Calculated properties

r2SCAN+SOC gives Mn<sub>3</sub>Rh<sub>4</sub>Sn in I4/mmm a magnetic anisotropy energy density of -0.18 MJ/m³ and a MAE of -0.044 meV per magnetic atom.

r2SCAN+SOC gives FeGeMg in P4/nmm a magnetic anisotropy energy density of -0.27 MJ/m³ and a MAE of -0.080 meV per magnetic atom.

r2SCAN+SOC gives NbScTi in P4/nmm a magnetic anisotropy energy density of 0.013 MJ/m³ and a MAE of 0.0049 meV per magnetic atom.

r2SCAN+SOC gives Ga<sub>2</sub>NiRh<sub>4</sub>Y in P4/mmm a magnetic anisotropy energy density of 0.080 MJ/m³ and a MAE of 0.059 meV per magnetic atom.